Computed values

We ran r2SCAN+rVV10 on the reaction acetone → C3H5O* + H* (by C-H scission) on pristine Ru(0001) (A = 1.01 nm² per cell) and found that its d$_{TS}$(C–H) of the bond cleaved in the reaction is 1.39 Å, its lower bound on ν$_{imag}$ of the transition state is 645 cm-1 and its zero-point vibrational energy (ZPVE) correction to the transition-state energy vs separated reactants is -0.14 eV.